Task: estimate the r2SCAN with the coupling to phonons result for Zr$_4$AlGe (space group I422).
Answer: Sommerfeld coefficient γ in r2SCAN, with any correction for spin-orbit coupling 15.09 mJ/(mol K²)

Task: estimate the Eliashberg theory (on r2SCAN's linear response, with PBEsol's spin-orbit correction) result for Sc$_3$Te$_4$ (space group R3m).
Answer: Sommerfeld coefficient γ in r2SCAN, with any correction for spin-orbit coupling 7.69 mJ/(mol K²), superconducting temperature by anisotropic Eliashberg theory in r2SCAN, with any correction for spin-orbit coupling 0.0 K, electron-phonon coupling λ in r2SCAN, with any correction for spin-orbit coupling 0.33, superconducting temperature by isotropic Eliashberg theory in r2SCAN, with any correction for spin-orbit coupling 0.0 K, product of λ and the phonons' mean square energy 91.6 meV² and logarithmic mean energy of the phonons that couple in r2SCAN, with any correction for spin-orbit coupling 13.8 meV

Q: What does Eliashberg theory (on r2SCAN's linear response, with PBEsol's spin-orbit correction) give for Sc2TaOs3 (space group Cmmm)?
A: The Sommerfeld coefficient γ in r2SCAN, with any correction for spin-orbit coupling is 6.56 mJ/(mol K²), the superconducting temperature by anisotropic Eliashberg theory in r2SCAN, with any correction for spin-orbit coupling is 0.0 K, the electron-phonon coupling λ is 0.18, the superconducting temperature by isotropic Eliashberg theory in r2SCAN, with any correction for spin-orbit coupling is 0.0 K, the product of λ and the phonons' mean square energy in r2SCAN, with any correction for spin-orbit coupling is 90 meV² and the logarithmic mean energy of the phonons that couple is 19.0 meV.

Q: What does r2SCAN with the coupling to phonons give for Sr$_8$PdN$_4$ (space group R$\bar{3}$m)?
A: The Sommerfeld coefficient γ in r2SCAN, with any correction for spin-orbit coupling is 8.66 mJ/(mol K²).